1. Cd<sub>4</sub>S<sub>3</sub>Se (I4/mmm, no. 139): optB88-vdW density of states within about 0.2 eV of the Fermi level 0.202 states/eV per atom
2. CdZn<sub>3</sub>Te<sub>4</sub> (P-4m2, no. 115): MACE-MPA-0 (machine-learned potential) volume 31.5 Å³ per atom
3. Bi<sub>4</sub>As<sub>2</sub>Se<sub>3</sub>S (Cm, no. 8): DFT-PBEsol volume 26.3 Å³ per atom
4. BaNiIn (P6<sub>3</sub>/mmc, no. 194): r²SCAN+rVV10 formation energy -0.15 eV per atom